Simulation summary

According to r²SCAN, ZnLuIn in P-62m, No. 189 (remark: without LO-TO splitting) has a highest phonon wavenumber at q = 0 (without LO–TO splitting) of 192 cm-1. According to GGA-PBEsol, WC-type MoN (+0.75% shear strain between [1-100] and [11-20]) (remark: without LO-TO splitting) has a highest phonon wavenumber at q = 0 (without LO–TO splitting) of 514 cm-1. At the HSE level, CoP2O6 in P-31m, No. 162 (on the lattice of CoAs2O6) (remark: without LO-TO splitting) shows a highest phonon wavenumber at q = 0 (without LO–TO splitting) of 823 cm-1. At the PET-OMat-S+D3(BJ) (machine-learned potential) level, InBiSb2S6 in Cm, No. 8 (remark: without LO-TO splitting) shows a highest phonon wavenumber at q = 0 (without LO–TO splitting) of 291 cm-1.